First-principles data

Within ωB97M-V/SMD//B3LYP-D4, the aqueous oxidation of the Si-H bond of SiH-H on an edge of a ten-atom cage cut from silicon and capped with H, as on a (100) face (a cluster model of silicon) by H2O2 (3 further explicit waters, etchant at 1 mol/L, multistep oxidation) (remark: this method missed its lab check) is found to have a Gibbs free energy barrier at 25 °C (largest rise from the reactants or any preceding minimum) of 137.2 kJ mol⁻¹, a log10 of the reaction rate per bond in 1/s from the Eyring equation at 25 °C with 1 M etchant of -11.2 and a common logarithm of the per-bond second-order rate constant k2 in L mol⁻¹ s⁻¹ (Eyring theory, 25 °C, infinite dilution) of -11.2. Within r2SCAN-D4//ωB97X-D3(BJ), the gas-phase dissociative ionization e⁻ + MoCl4(NMe2) → MoCl4 + NMe2⁺ + 2 e⁻ (remark: not checked against measurements; a ground state's spin is unsure; the ion is taken intact, though it has a lower isomer) is found to have a thermochemical reaction threshold ΔE(0 K) of 10.40 eV. Dichlorobis(cyclopentadienyl)hafnium adsorbed on a full inhibitor layer of acetic acid (bound by AcOH + NH2* → C2H3O2* + NH3; 4.3 per nm²) on amorphous Si3N4, surface groups: 4.3 NH2/nm² + 4.3 NH/nm² (1.16 nm² cell) was studied in transition-state theory on rev-vdW-DF2//r2SCAN+rVV10 (remark: not checked against measurements; one patch of a glass that a learned potential made; the slab has a lower form; with estimated vibrations), where its Arrhenius activation energy of molecular desorption at 250 °C equals 0.67 eV, its log10 k_des (k_des in s⁻¹) for desorption of the intact molecule at 150 °C equals 9.6, its log10 k_des (k_des in s⁻¹) for desorption of the intact molecule at 250 °C equals 11.2 and its log10 k_des (k_des in s⁻¹) for desorption of the intact molecule at 350 °C equals 12.2. The band of the bend of OH bonded to two Hf (the 4th highest in wavenumber of 4 such; one mode per cell) at the reacting site after the step O-H* + SiMe3(NMe2) → O-SiMe3* + HNMe2 on hydroxylated monoclinic HfO2(-111), with 2.3 terminal OH and 2.3 bridging OH per nm² (1.3 nm² cell) was studied in DFT-PBEsol (remark: such values missed their lab check in r2SCAN+rVV10; the product may have lower forms), where its harmonic frequency equals 719 cm^-1. Within transition-state theory with Eckart tunneling on PW6B95-D3(BJ)//ωB97X-D3(BJ), the gas-phase oxidative addition Rh(MeCp) + H2O → RhH(MeCp)(OH) (remark: the same calculation in ωB97M-V missed its lab check on rates; needs a change of spin, so may be far slower; may be far slower at low pressure) is found to have a log10 k (k in cm³ molecule⁻¹ s⁻¹, 100 °C, singlet path, high-pressure limit) of -17.8, a log10 k (k in cm³ molecule⁻¹ s⁻¹, 200 °C, singlet path, high-pressure limit) of -17.0, a log10 k (k in cm³ molecule⁻¹ s⁻¹, 300 °C, singlet path, high-pressure limit) of -16.5 and a log10 k (k in cm³ molecule⁻¹ s⁻¹, 400 °C, singlet path, high-pressure limit) of -16.0. Within HSE06 on r2SCAN geometries, an In atom (bonded to 4 O at 2.01 to 2.18 Å) in a-In-Ga-O (cation ratio In:Ga = 3:1) (defect-free, quenched sample 2) (remark: such values missed their lab check, which had only other elements; a learned potential made the glass) is found to have a ¹¹⁵In nuclear quadrupole coupling constant (C_Q) of -345 MHz. oxygen interstitial (O_i) in a-InGaZnO4 quenched at a rate of 270 K/ps (at a site where it rests at charge 0 as a peroxide ion, with O bonded to Zn at 2.00 Å, In at 2.07 Å, Ga at 2.30 Å, and O bonded to Ga at 1.95 Å, In at 2.31 Å, In at 2.56 Å) was studied in HSE06 (relaxed in HSE06) (remark: a learned potential made the glass; not checked against measurements, and a related check on crystals missed; one site in one model), where its (0/−) charge transition level below the CBM equals 0.77 eV and its (0/−) charge transition level above the VBM equals 1.89 eV. the gas-phase dissociative ionization e⁻ + SiMeF3 → SiMeF2⁺ + F + 2 e⁻ was studied in ωB97M-V//ωB97X-D3(BJ) (remark: not checked against measurements), where its thermochemical reaction threshold ΔE(0 K) equals 14.60 eV. the decomposition NH2* → NH* + H* over Al-terminated γ-TiAl(110) was studied in rev-vdW-DF2, where its nitrogen-hydrogen distance in the activated complex (bond being broken) equals 1.35 Å, its magnitude of the TS imaginary frequency with the slab atoms held fixed equals 1278 cm^-1, its q_ads(TS), net Bader charge equals -1.46 e and its change in forward activation energy on including zero-point energy equals -0.19 eV. Within a collision-limit estimate on CCSD(T)//PBE0-D3(BJ), the gas-phase reaction In(allyl) → In + allyl (remark: not checked against measurements; spin-orbit coupling is treated only roughly; the program warned about an electronic state) is found to have a log10 of the upper limit to the high-pressure-limit rate constant (s⁻¹) at 200 °C of -4.6, a log10 of the upper limit to the high-pressure-limit rate constant (s⁻¹) at 300 °C of -1.0 and a log10 of the upper limit to the high-pressure-limit rate constant (s⁻¹) at 400 °C of 1.5. Within r2SCAN molecular dynamics, one impact of a neutral 5 eV Ar atom on graphite (0001) (incident at 60° from the normal, on a line that passes 1.42 Å from C at the top and 1.17 Å from C at the top, slab at 0 K, depths below the host's highest atom, negative above it) (remark: the total energy wasn't well conserved; one trajectory, not a mean) is found to have a kinetic energy of the projectile at t = 1.3 fs of 5.03 eV, a kinetic energy of the projectile at t = 15.6 fs of 4.99 eV, a kinetic energy of the projectile at t = 28.6 fs of 4.80 eV, a kinetic energy of the projectile at t = 41.6 fs of 4.43 eV, a kinetic energy of the projectile at t = 57.2 fs of 3.91 eV and a kinetic energy of the projectile at t = 65 fs of 3.67 eV. the N_Rh defect 5.2 Å below the Rh(110) surface (N relaxes off the site) was studied in r2SCAN+rVV10 on rescaled rev-vdW-DF2 geometries (remark: the same calculation in rev-vdW-DF2 missed its lab check on pure metals), where its substitution energy of N for Rh (N referenced to gas-phase NH3 minus 3/2 H2, Rh to solid Rh) equals 3.54 eV. the reaction Co(CO)2* → Co(CO)* + CO* on Co(0001) was studied in optB88-vdW//rev-vdW-DF2 (remark: this method puts whole depositions too far uphill), where its surface reaction energy ΔE, each adsorbate in its own cell equals 0.18 eV. Within LAK with a full core hole on r2SCAN geometries, an O atom (neighbours In at 2.08 Å (which has 5 O), Zn at 2.12 Å (5 O), Zn at 2.15 Å (4 O), In at 2.21 Å (5 O); 2.87 Å from the defect) at an O vacancy (charge +2; the missing O was bonded to 2 In and 2 Zn; nearest metals In at 1.6 Å, Zn at 2.8 Å, In at 2.8 Å, Zn at 3.2 Å and Zn at 3.2 Å) in a-In-Zn-O (cation ratio In:Zn = 1:3) (remark: such values missed their lab check; a learned potential made the glass; includes a lasting rearrangement of the glass) is found to have an O K-edge onset energy relative to that of the same atom in the defect-free cell of -0.62 eV and a change in oxygen K-edge X-ray absorption centroid energy from that of the same atom without the defect of -0.08 eV. the gas-phase dissociative ionization e⁻ + SnMeBr2 → SnBr2⁺ + CH3 + 2 e⁻ was studied in CCSD(T)//ωB97X-D3(BJ) (remark: not checked against measurements), where its thermochemical reaction threshold ΔE(0 K) equals 10.51 eV. The Cr_Mo defect in 2H-MoS2 (space group P6_3/mmc, no. 194) (in the growth that favours it most, with chemical potentials relative to the elements of -2.66 eV for Cr and -2.97 eV for Mo) was studied in r2SCAN+rVV10 with HSE06 band edges (remark: not checked against measurements), where its defect formation energy at the valence band maximum (q = 0) equals 0.84 eV, its defect formation energy at the valence band maximum (q = -1) equals 1.95 eV and its defect formation energy at mid-gap equals 0.84 eV. Within r2SCAN+rVV10, wurtzite AlN with Ca on 8.33% of the cation sites and Si on 8.33% of the cation sites ((0001) film at +3% biaxial strain, one quasi-random Al40Ca4Si4N48 cell) is found to have a mean Born effective charge of nitrogen at right angles to the c axis of -2.58 e and a mean Z*33 of N (3 ∥ c) of -2.74 e. Within HSE06 (relaxed in HSE06), O_i in a-Ga2O3 (at a site where it rests at charge 0 as a peroxide ion, with O bonded to Ga at 1.89 Å, Ga at 2.02 Å, and O bonded to Ga at 1.88 Å, Ga at 2.05 Å, Fermi level at the conduction band minimum, against ½O2) (remark: a learned potential made the glass; not checked against measurements, and a related check on crystals missed; one site in one model) is found to have an energy required to form the defect in charge state 0 of 1.52 eV, an energy required to form the defect in charge state -1 of 0.36 eV and an energy required to form the defect in charge state -2 of -1.93 eV. Within RPBE + transition-state theory with r2SCAN vibrations, Li_Al–V_Al defect complex in AlLi (space group Fd-3m, no. 227) (remark: the same calculation in r2SCAN missed its lab check on diffusion in compounds; its lowest form is Li vacancy plus 2 × Li on Al's site) is found to have a log10 of the defect diffusion coefficient in cm²/s at 300 °C of -12.3. the gas-phase reaction B(NMe2)2(OH) → B(NMe2)2 + OH was studied in a collision-limit estimate on ωB97M(2)//PBE0-D3(BJ) (remark: not checked against measurements), where its log10 of the upper limit to the high-pressure-limit rate constant (s⁻¹) at 200 °C equals -46.7, its log10 of the upper limit to the high-pressure-limit rate constant (s⁻¹) at 300 °C equals -35.3 and its log10 of the upper limit to the high-pressure-limit rate constant (s⁻¹) at 400 °C equals -27.3. Within r2SCAN ΔSCF on r2SCAN+rVV10 geometries, an I atom (bonded to C, and to 3 Ru of the surface) of intact adsorbed EtI on adsorbate-free Ru(0001) (coverage 0.99 per nm²) (remark: its lab check passed, but had no case like this; at best metastable, as a reacted form is lower) is found to have a binding energy of the I 3d5/2 photoemission line (zero at the Fermi level, calibrated using one measured line) of 620.66 eV. Within r2SCAN-D4//PBE0-D3(BJ), the gas-phase reaction TeH(SiH3) → Te + SiH4 (remark: not checked against measurements; spin-orbit coupling is treated only roughly) is found to have a 298 K reaction enthalpy of 158.5 kJ mol⁻¹. TaCl4⁻ formation through loss of neutral SiH3O in DEA to gaseous TaCl4(OSiH3) was studied in r2SCAN-D4//ωB97X-D3(BJ) (remark: not checked against measurements; a ground state's spin is unsure), where its thermochemical reaction threshold ΔE(0 K) equals 2.97 eV. Within scalar-relativistic CCSD(T), an isolated P⁰–Rb⁰ atom pair (lowest electronic state found, relative to the separate atoms) (remark: not checked against measurements) is found to have an interaction energy ΔE_int at 0.2 Å of 10373.1 eV, an interaction energy ΔE_int at 0.25 Å of 6391.3 eV, an interaction energy ΔE_int at 0.3 Å of 4159.3 eV, an interaction energy ΔE_int at 0.35 Å of 2855.7 eV, an interaction energy ΔE_int at 0.4 Å of 2055.5 eV and an interaction energy ΔE_int at 0.45 Å of 1526.9 eV.